First-principles data

formula; symmetry; system; theory; remark; result
initially bare Si(100), with buckled dimers (p(2×2)), after adsorbing 1.7 N per nm²; -; 1.18 nm² cell; r2SCAN+rVV10; a rebuilt layer, which a real surface needn't reach; "mean Bader charge before modification of surface Si bonded to 1 N of the added atoms -0.16 e; ⟨q_Bader⟩ after modification, surface Si coordinated by 1 added N 0.71 e; pre-modification average Si–Si back-bond distance (bonds that remain unbroken) at surface Si sites that bind 1 added N 2.354 Å; average length of the unbroken Si–Si back bonds after surface modification, for surface Si atoms with 1 added N attached 2.367 Å"
wurtzite ZnO; No. 186; silver-on-zinc substitution, minimum-energy configuration at every charge state; HSEsol; not checked against measurements; "defect relaxation volume for q = 0 6.6 Å3; slope of the defect formation energy versus biaxial strain in the (001) plane (tensile positive) for charge state 0 -107 meV/%; strain coefficient of the formation energy for uniaxial stress along [100], tension positive, charge state q = 0 -29 meV/%"
amorphous ternary oxide containing indium and zinc in a mole ratio of 1 to 5; -; O atom (bonded to 1 In and 3 Zn at 1.98 to 2.15 Å), defect-free, melt-quenched sample 3; LAK on r2SCAN geometries; "such values missed their lab check; a learned potential made the glass"; ¹⁷O quadrupole coupling constant (C_Q) 2.43 MHz
Mg_4 on 2D hexagonal BN (monolayer); -; unreacted with the surface; r2SCAN+rVV10; "this method missed its lab check; a larger cell may hold a lower, longer shape"; ΔE(upright or heaped − flat-lying) -0.64 eV
gas-phase oxidative addition NbHCp2 + CH3OH → NbH2(CH3O)Cp2; -; -; ωB97X-D3(BJ); the path may end in a higher isomer of the product; "ΔS_r(T = 298 K, P = 1 bar) -181.6 J/(mol K); reaction zero-point energy change ΔE_ZPE 3.9 kJ mol⁻¹"
the aqueous cleavage of the Si-Ge bond of SiH2(GeH3)-GeH3 (a cluster model of SiGe) by HF2⁻; -; 6 further explicit waters, etchant at 1 mol/L, associative path; ωB97M-V/C-PCM//B3LYP-D4; this method missed its lab check; "Gibbs free energy of the reactant complex relative to the separated reactants at 25 °C 42.2 kJ mol⁻¹; G(TS1) − G(separated reactants) for Si–F formation at 25 °C 69.3 kJ mol⁻¹; Gibbs free energy of the first intermediate (adduct) relative to the separated reactants at 25 °C 57.3 kJ mol⁻¹; Gibbs energy of the 2nd intermediate with respect to the infinitely separated reactants at 25 °C (bond ruptured, new group attached to the centre) 75.1 kJ mol⁻¹; Gibbs free energy of intermediate 3 (bond cleaved, new group on the central atom) relative to the separated reactants at 25 °C 82.3 kJ mol⁻¹; G_rel of the product complex (25 °C, reference: infinitely separated reactants) -41.4 kJ mol⁻¹"
polar-oriented GaN with SiO₂ overlayers; -; "N vacancy with added O (charge +1; 1.3 Å into the GaN from the interface at the Ga face (0001) of GaN; nearest its centre are O at 0.0 Å, Ga at 2.0 Å and Ga at 2.1 Å) in a stack"; PBEsol on HSE06 geometries; "atoms' shifts narrowly missed their lab check; one small model of the interface"; "defect-induced initial-state ΔE_B(Ga 2p) for one atom at a distance of 2.0 Å from the defect center 0.76 eV; defect-induced Ga 2p core-level binding energy shift (initial-state approximation, single atom at 2.1 Å from the defect centre, lower-valued of 2 groups there) 0.76 eV; mean initial-state Ga 2p core-electron binding energy shift (ΔCEBE) induced by the defect on 2 atoms lying 2.1 Å from its centre, the higher in value of 2 classes at that radius 0.88 eV; defect-induced ΔE_B(O 1s) (initial state, averaged over 2 atoms 3.0 Å from the defect center) 0.72 eV; defect-induced ΔE_B(N 1s) (initial state, averaged over 2 atoms 3.1 Å from the defect center) 0.56 eV; average initial-state N 1s BE shift due to the defect for the 4 atoms in the lower-valued of 2 groups 3.2 Å from its center 0.50 eV"
amorphous Al₂O₃ with 7.2 F/nm²; -; ligand transfer F* + SiHCl(CH3)2 → Cl* + SiHF(CH3)2, which hands Cl to a top Al atom (originally bonded to 2 O and 2 F), lateral cell area of 1.11 nm²; RPBE//r2SCAN+rVV10; "not checked against measurements; one patch of a glass that a learned potential made; the surface is metastable, as it has a lower form"; "energy of the deepest well located, relative to the separated reactants -0.46 eV; ΔE_rxn from the most strongly bound state found to the separated products 0.42 eV"
alpha-quartz SiO₂; -; germanium-on-silicon substitution paired with a zirconium-on-silicon substitution, spin-polarized, total moment 0 μB at charge state 0 and 1 μB at charge state -1; r2SCAN; "the same atoms are lower as another defect; the pair isn't bound at some charges; one vibration describes it poorly; such barriers missed their lab check, and real ones can be far lower"; classical barrier for hole capture at charge state -1 (configuration-coordinate diagram) 2.00 eV
gaseous CH2OMe; -; name: methoxymethyl radical; binary-encounter-Bethe (BEB) theory on G0W0 levels//ωB97X-D3(BJ); this method missed its lab check; maximum total electron ionization cross section σ_max 7.56 Å²
HfZrO4; P-1; interstitial Mn, an ordered alloy; DD-RSH-CAM; "a lower state may be missing; less sure for a partly filled d or f shell; this method missed its lab check"; "triple donor level (2+/3+) above E_v 3.35 eV; triple donor level (2+/3+) below E_c 3.18 eV; double donor level (+/2+) above E_v 4.34 eV; double donor level (+/2+) below E_c 2.18 eV; donor level (0/+) above E_v 5.37 eV; donor level (0/+) below E_c 1.15 eV"
the aqueous cleavage of the Ga-O bond of Ga(OH)2(H2O)-OSn(OH)3 (a cluster model of an oxide of In, Ga, Zn or Sn, such as IGZO or ITO) by HF2⁻; -; 3 further explicit waters, etchant at 1 mol/L, a path on which the metal first binds the new group; ωB97M-V/SMD//B3LYP-D4; "this method missed its lab check; includes the metal's uptake of water; the metal may hold too few waters; forms with a further bridge, which can be much lower, were left out"; "electronic energy of the 1st intermediate (target bond intact, non-water ligand added to the metal) minus the sum of the electronic energies of the isolated reactants -171.6 kJ mol⁻¹; E_el(TS2) − E_el(separated reactants) for Ga-F bond formation and H transfer -163.4 kJ mol⁻¹; relative electronic energy of intermediate 2 with the bond uncleaved and a new ligand other than water at the metal center (separated reactants = 0) -197.4 kJ mol⁻¹; relative electronic energy of TS3 (Ga-O scission, separated reactants set to zero) -162.1 kJ mol⁻¹"